DFT results

Within r²SCAN+SOC, hole transport in TlBr2 (space group Pnna, #52) is found to have a Seebeck coefficient at 900 K (doping 1e+18 per cm³) of 752 μV/K, a Seebeck coefficient at 900 K (doping 1e+19 per cm³) of 554 μV/K, a Seebeck coefficient at 900 K (doping 1e+20 per cm³) of 355 μV/K and a Seebeck coefficient at 900 K (doping 1e+21 per cm³) of 154 μV/K.
Hole transport in Rb3HSe2O8 (space group C2/c, #15) was studied in r²SCAN+SOC (remark: The holes are so heavy that they may hop rather than move in bands, which the calculation assumes), where its Seebeck coefficient at 900 K (doping 1e+18 per cm³) equals 857 μV/K, its Seebeck coefficient at 900 K (doping 1e+19 per cm³) equals 659 μV/K, its Seebeck coefficient at 900 K (doping 1e+20 per cm³) equals 460 μV/K and its Seebeck coefficient at 900 K (doping 1e+21 per cm³) equals 264 μV/K.